When a Cd-for-Ga substitution complexed with a Cd-for-Ga substitution in wurtzite gallium nitride in P6<sub>3</sub>mc (charge +1, spin 3/2, about C1 symmetry, nucleus: Ga with 4 N at 1.94 Å, 5.18 Å from the atom with the most spin) is calculated with HSE06 (remark: the isotropic part lacks core polarization), the ⁶⁹Ga isotropic hyperfine coupling is -31.4 MHz and the axial hyperfine coupling constant b of ⁶⁹Ga (with A∥ = a + 2b) is 0.59 MHz.
When a Si-for-Ga substitution complexed with a Li-for-Ga substitution in monoclinic gallium oxide (charge 0, spin 1/2, on the Ga site with 4 O at a mean 1.84 Å and the Ga site with 4 O at a mean 1.84 Å, about C1 symmetry, nucleus: Ga with 4 O at 1.83 to 1.86 Å, 3.3 Å from the atom with the most spin) is calculated with r²SCAN on HSE06 geometries (remark: the isotropic part lacks core polarization; in a test radical the isotropic part was over 25% off the all-electron value), the ⁶⁹Ga isotropic hyperfine coupling is -19.3 MHz and the axial hyperfine coupling constant b of ⁶⁹Ga (with A∥ = a + 2b) is 0.61 MHz.
When an Os-for-Ga substitution in zincblende gallium phosphide in F-43m (charge 0, spin 1/2, about C3v symmetry, nucleus: Ga with 4 P at 2.36 to 2.37 Å, 3.93 Å from the atom with the most spin, mean of 3 alike) is calculated with PBEsol on HSE06 geometries (remark: the isotropic part lacks core polarization), the ⁶⁹Ga isotropic hyperfine coupling is 216 MHz and the axial hyperfine coupling constant b of ⁶⁹Ga (with A∥ = a + 2b) is 8.15 MHz.
When the Ga vacancy complexed with a B-for-Ga substitution in cubic gallium arsenide (charge -2, spin 1/2, about Cs symmetry, nucleus: Ga with 4 As at 2.44 to 2.50 Å, 2.5 Å from the atom with the most spin, mean of 2 alike) is calculated with DD-PBE0 on HSE06 geometries (remark: the isotropic part lacks core polarization), the ⁶⁹Ga isotropic hyperfine coupling is -32.2 MHz and the axial hyperfine coupling constant b of ⁶⁹Ga (with A∥ = a + 2b) is 3.53 MHz.